DFT results

crystal, system, method, remark, result
SiCl2* → SiCl* + Cl* on the Si-terminated NiSi2(111) surface, -, r²SCAN+rVV10//rev-vdW-DF2, the same calculation in rev-vdW-DF2 missed its lab check, activation energy from the adsorbed reactant 0.22 eV; transition-state energy relative to the gas-phase reactant -1.81 eV
the reaction cyclo[CH(CH3)CH2CH2CH2CH2]* → cyclo[C(CH3)CH2CH2CH2CH2]* + H* on Al/Sc-terminated Al3Sc(111), -, rev-vdW-DF2, this method missed its lab check, activation energy from the adsorbed reactant 1.17 eV; transition-state energy relative to the gas-phase reactant 0.62 eV
reaction Mo((CH3)3CN)2(N(CH3)2)2* → Mo((CH3)3CN)2(CH3NCH2)(N(CH3)2)* + H* on Mo/N-terminated β-Mo2N(001), -, r²SCAN+rVV10//rev-vdW-DF2, the same calculation in rev-vdW-DF2 missed its lab check; the program warned about an electronic state, activation energy from the adsorbed reactant 0.85 eV; transition-state energy relative to the gas-phase reactant -5.39 eV
reaction RuF* → Ru* + F* on Ru(0001) precovered with 9.8 NH per nm², 1.02 nm² cell, optB88-vdW//rev-vdW-DF2, "the same calculation in rev-vdW-DF2 missed its lab check on clean surfaces' barriers; the barrier may be too high, as the path starts above the reactants' lowest state", "activation energy from the adsorbed reactant 1.50 eV; coverage-induced shift of the transition-state energy from its clean-surface value, both relative to the gas phase 1.33 eV"